## trigonal La3P2S (P-3m1)
MACE-MPA-0 (machine-learned potential) results
G_VRH: 44.08 GPa
Young's modulus (Voigt–Reuss–Hill average): 110.3 GPa
elastic stiffness coefficient c11: 133.3 GPa
elastic stiffness coefficient c12: 42.08 GPa
elastic stiffness coefficient c13: 51.02 GPa
elastic stiffness coefficient c33: 110.7 GPa

## Mg4TiIn (Amm2)
SevenNet-l3i5 (machine-learned potential) results
G_VRH: 10.81 GPa
Young's modulus (Voigt–Reuss–Hill average): 29.62 GPa
highest Γ-point phonon frequency of the simulation cell: 222.7 1/cm
mixing enthalpy with respect to Amm2 Ti5In and Amm2 Mg5In: 126.8 meV per atom
VRH Poisson's ratio: 0.370
longitudinal wave speed cL in a polycrystal: 3.985 km s⁻¹

## tetragonal sodium zinc arsenate (NaZnAsO4) (I-4)
DFT (PBEsol) results
G_VRH: 15.24 GPa
Young's modulus (Voigt–Reuss–Hill average): 39.53 GPa
elastic stiffness coefficient c11: 70.19 GPa
elastic stiffness coefficient c12: 30.59 GPa
elastic stiffness coefficient c13: 30.36 GPa

## trigonal Co9Ag7 (P3m1)
PET-OMat-S (machine-learned potential) results
G_VRH: 40.37 GPa
Young's modulus (Voigt–Reuss–Hill average): 109.5 GPa
elastic stiffness coefficient c11: 204.7 GPa
elastic stiffness coefficient c12: 114.6 GPa
elastic stiffness coefficient c13: 78.50 GPa
elastic stiffness coefficient c33: 197.9 GPa

## tetragonal MnBeSe2 (P-4m2)
DFT (PBEsol) results
G_VRH: 23.45 GPa
Young's modulus (Voigt–Reuss–Hill average): 62.89 GPa
max. atomic spin moment ms: 4.243 μB
VRH Poisson's ratio: 0.341
longitudinal wave speed cL in a polycrystal: 4.646 km s⁻¹
shear sound speed (polycrystalline): 2.282 km s⁻¹

## trigonal Y4Cu3AgSe8 (P3m1)
MACE-MPA-0 (machine-learned potential) results
G_VRH: 23.09 GPa
Young's modulus (Voigt–Reuss–Hill average): 61.32 GPa
elastic stiffness coefficient c11: 98.14 GPa
elastic stiffness coefficient c12: 42.42 GPa
elastic stiffness coefficient c13: 36.12 GPa
elastic stiffness coefficient c33: 109.1 GPa

## orthorhombic ordered GaP0.5Sb0.5 (Pmc2_1)
HSE06 hybrid DFT results
G_VRH: 43.91 GPa
Young's modulus (Voigt–Reuss–Hill average): 108.1 GPa
VRH Poisson's ratio: 0.231
HV (empirical estimate): 6.631 GPa
longitudinal wave speed cL in a polycrystal: 5.008 km s⁻¹
shear sound speed (polycrystalline): 2.964 km s⁻¹

## Na3TeH (Pm-3m)
PBEsol+D3(BJ) results
G_VRH: 22.73 GPa
Young's modulus (Voigt–Reuss–Hill average): 54.08 GPa
elastic stiffness coefficient c11: 57.50 GPa
elastic stiffness coefficient c12: 14.77 GPa
elastic stiffness coefficient c44: 23.69 GPa
VRH Poisson's ratio: 0.189

## HgZnS2 (Pna21)
PET-OMAD-S (machine-learned potential) results
G_VRH: 23.07 GPa
Young's modulus (Voigt–Reuss–Hill average): 62.09 GPa
VRH Poisson's ratio: 0.346
longitudinal wave speed cL in a polycrystal: 3.963 km s⁻¹
shear sound speed (polycrystalline): 1.923 km s⁻¹
Debye characteristic temperature from elastic data: 229.7 K

## tetragonal LaYO2Te (I4mm)
HSE06 hybrid DFT results
G_VRH: 32.88 GPa
Young's modulus (Voigt–Reuss–Hill average): 86.51 GPa
elastic stiffness coefficient c11: 174.5 GPa
elastic stiffness coefficient c12: 41.50 GPa
elastic stiffness coefficient c13: 39.99 GPa
elastic stiffness coefficient c33: 120.9 GPa

## orthorhombic PbGeO4 (Pnc2)
r2SCAN meta-GGA results
G_VRH: 32.96 GPa
Young's modulus (Voigt–Reuss–Hill average): 92.49 GPa
mixing enthalpy with respect to Pbcn PbO2 and Pbcn GeO2: 78.19 meV per atom
VRH Poisson's ratio: 0.403
longitudinal wave speed cL in a polycrystal: 4.939 km s⁻¹
shear sound speed (polycrystalline): 1.989 km s⁻¹

## monoclinic ordered CdGeP1.5As0.5 (C2)
PET-MAD-S 1.6 (machine-learned potential) results
G_VRH: 33.24 GPa
Young's modulus (Voigt–Reuss–Hill average): 85.74 GPa
highest Γ-point phonon frequency of the simulation cell: 365.2 1/cm
VRH Poisson's ratio: 0.290
longitudinal wave speed cL in a polycrystal: 4.822 km s⁻¹
shear sound speed (polycrystalline): 2.625 km s⁻¹